Calculated properties

1. La4PtZn2Pd (Pmm2), lattice fixed to that of La4PtNi2Pd: r²SCAN mean distance to the nearest neighbour 2.902 Å, mean distance from the Zn site to its 9 nearest neighbours 3.006 Å
2. W3MoO12 (Pmmm), +1.6% biaxial strain in the (010) plane, other dimensions held: r²SCAN mean distance to the nearest neighbour 1.920 Å, shortest distance from W to its first shell of neighbours 1.918 Å, longest distance from W to its first shell of neighbours 1.933 Å
3. Sn2As2Se5 (P-3m1), applied [1-100]–[0001] shear of +1.5%: HSE06+D3 mean distance to the nearest neighbour 2.748 Å, shortest distance from Sn to its first shell of neighbours 2.905 Å, longest distance from Sn to its first shell of neighbours 2.950 Å
4. PtO2 (platinum dioxide), freestanding sheet, lattice fixed to that of SnO2: GGA-PBEsol mean distance to the nearest neighbour 2.044 Å, height between the outermost atoms 1.750 Å, mean distance from the Pt site to its 6 nearest neighbours 2.044 Å
5. YMn3Al3GaO12 (R-3), 120° magnetically ordered state: GGA-PBEsol mean distance to the nearest neighbour 1.928 Å
6. Eu2AgAuAs2 (P-6m2), +3% strain along the [1-100] axis, no transverse cell relaxation: GGA-PBEsol mean distance to the nearest neighbour 2.807 Å, shortest distance from Eu to its first shell of neighbours 3.230 Å, longest distance from Eu to its first shell of neighbours 3.319 Å
7. ordered GeS0.5Te1.5 (P-3m1), lattice fixed to that of Hf2STe3: rev-vdW-DF2 mean distance to the nearest neighbour 2.721 Å, mean distance from the Ge site to its 6 nearest neighbours 2.767 Å
8. LaCuN3 (R-3m), lattice fixed to that of LaCuO3: r²SCAN mean distance to the nearest neighbour 2.085 Å, mean distance from the N site to its 2 nearest neighbours 1.929 Å
9. MoFeIr2 (P4/mmm), +2.4% uniaxial strain along [001], other dimensions held: r²SCAN mean distance to the nearest neighbour 2.673 Å, shortest distance from Mo to its first shell of neighbours 2.673 Å, longest distance from Mo to its first shell of neighbours 2.703 Å
10. Ti4MoPt3 (P4/mmm), lattice fixed to that of Ti4MoCo3: r²SCAN mean distance to the nearest neighbour 2.593 Å, mean distance from the Pt site to its 14 nearest neighbours 2.786 Å
11. AgTlGeF6 (F-43m), lattice fixed to that of NaTlGeF6: GGA-PBEsol mean distance to the nearest neighbour 1.994 Å, mean distance from the Ag site to its 6 nearest neighbours 2.327 Å
12. MoZrSeTe3 (P3m1), applied [11-20]–[0001] shear of +2.25%: r²SCAN+rVV10 mean distance to the nearest neighbour 2.742 Å, shortest distance from Se to its first shell of neighbours 2.657 Å, longest distance from Se to its first shell of neighbours 2.672 Å
13. In6CN2 (C2/m), lattice fixed to that of Sc6CN2: r²SCAN mean distance to the nearest neighbour 2.302 Å, mean distance from the In site to its 3 nearest neighbours 2.324 Å
14. Ni7Si (Fm-3m), +2.4% uniaxial strain along [111], other dimensions held: GGA-PBEsol mean distance to the nearest neighbour 2.448 Å, shortest distance from Ni to its first shell of neighbours 2.448 Å, longest distance from Ni to its first shell of neighbours 2.487 Å
15. Co3Pt3Cu (Cm), applied [001]–[010] shear of +2.25%: GGA-PBEsol mean distance to the nearest neighbour 2.539 Å, shortest distance from Cu to its first shell of neighbours 2.523 Å, longest distance from Cu to its first shell of neighbours 2.724 Å
16. TiSn3Se8, sheet, on the lattice of ZrSn3Se8: GGA-PBEsol mean distance to the nearest neighbour 2.651 Å, height between the outermost atoms 3.174 Å, mean distance from the Ti site to its 6 nearest neighbours 2.587 Å